Calculated properties

With DFT-PBEsol, we obtain for Na2TaNbO6 [R3] a theoretical widest gap near the Fermi level of 2.693 eV and a theoretical gap between filled and empty levels of 2.693 eV.
Calculations on Fe3Co2Ni [P-3m1] with DFT-PBE yield a magnetic moment of 2.09 μB per atom.
Calculations on a 2D sheet of 1T-hafnium(IV) sulfide (2 layers thick) with PBE+D3(BJ) yield an electron affinity of 5.20 eV.
In the lab, the (111) surface of Rh (Fm-3m) shows a work function of 5.2 eV (single crystal, (111) face). Calculations on a (111) slab of fcc elemental rhodium (15.3 Å thick film) with DFT-PBEsol yield a work function of 5.29 eV.
Calculations on a sheet of MnPtSe4 with PBE+U yield a largest spin moment on one atom of 3.609 μB.
As measured, bulk GaN (wurtzite, P63mc) has a band gap of 3.42 eV (300 K). Calculations on a (10-10) slab of wurtzite gallium mononitride [P63mc] (5.5 Å thick film) with vdW-DF-cx yield a theoretical smallest direct gap of 1.950 eV.
Calculations on HfMoSi [Pnma] with PET-OMAD-S (machine-learned potential) yield a volume of 16.2 Å³ per atom.
Calculations on RbAu [Pm-3m] with RPBE (remark: doubtful: it includes the strain energy of another functional's geometry) yield a formation energy of -0.34 eV per atom.
Calculations on a sheet of Ge2SSe [Pmc21] (1 layer) with DFT (LDA) (remark: doubtful: it includes the strain energy of another functional's geometry) yield a formation energy of -0.17 eV per atom.
With DFT-PBE, we obtain for CrTaO4 (chromium(III) tantalate) [Cmmm] a magnetic moment of 0.50 μB per atom.
With RPBE, we obtain for O_N (next to 2 Hf and 4 Ti) in HfTi5N6 [P-1] (site fraction 1/12) (remark: doubtful: it includes the strain energy of another functional's geometry) a substitution energy of -1.50 eV.
In experiments on bulk MgSe (zinc blende, F-43m), the band gap is 4.05 eV (300 K). With HSE06@PBE, we obtain for the (110) surface of zinc-blende MgSe [F-43m] (10.5 Å film) a theoretical band gap of 3.66 eV.
Calculations on a (010) slab of IrTe2 (iridium ditelluride) [C2/m] (4.0 Å thick film) with DFT-r2SCAN (remark: doubtful: it includes the strain energy of another functional's geometry) yield a surface energy of 0.80 J/m².
Calculations on a sheet of In3Se2S [Cm] (2 layers) with PBE+D3(BJ) yield an electron affinity of 4.62 eV.
With PBE+D3, we obtain for Ba2AlSb [Amm2] a density of states within about 0.2 eV of the Fermi level of 0.591 states/eV per atom and a mean Fermi velocity of 2.666 10⁵ m/s.
Calculations on ScNbC2 [R-3m] with AM05 yield a density of states within about 0.2 eV of the Fermi level of 0.162 states/eV per atom and a mean Fermi velocity of 5.350 10⁵ m/s.